mBJ run on Li₁₆N₈OSb₂ (space group R3̄) finished: mean electron mass = 0.57 electron masses
PBE run on MgNb₂O₉Sr₃ (space group P3̄m1), uniaxial [112̄0] strain of +1% finished: mean electron mass = 0.70 electron masses
LDA run on GeO₈Si₃ (space group C2), uniaxial [001] strain of -3% finished: energy relative to the unstrained cell = 1.781 meV/atom, uniaxial stress, positive in tension = -1.445 GPa
r2SCAN run on AuCu3-type ScIn3 (space group Pm-3m), -1% biaxial strain in the (111) plane (remark: doubtful) finished: density of states within about 0.2 eV of the Fermi level = 0.478 states/eV per atom, mean Fermi velocity = 6.035 10⁵ m/s
PET-OMAD-S (machine-learned potential) run on Cl₃Cs₂GeI₃ (space group R3m) finished: volume = 36.4 Å³ per atom
LDA run on HfN (space group P63mc), at 5 GPa (remark: doubtful: it includes the strain energy of another functional's geometry) finished: enthalpy relative to the P63/mmc structure = 618.4 meV/atom
r2SCAN run on Si₂Zr (space group Fddd) finished: energy of formation = -0.53 eV per atom [experiment: Si2Zr (orthorhombic, Cmcm): formation enthalpy = -159.4 kJ/mol, or -0.5507 eV/atom (298 K)]
GW (G0W0@PBE) run on GeSi3 (space group P-4m2), +2% biaxial strain in the (100) plane finished: calculated smallest direct gap = 0.934 eV